First-principles data

With r2SCAN+rVV10, we obtain for InMe3 adsorbed on amorphous SiO2 with 4.1 Si-CH3 per nm² (adsorbed as the whole molecule, 0.69 per square nanometre) (remark: one small patch, and a learned potential made the glass; at best metastable, as a reacted form is lower in r2SCAN+rVV10) a shortest bond from adsorbate In to surface O of 2.56 Å and a largest change in In-C bond length on adsorption of 0.017 Å.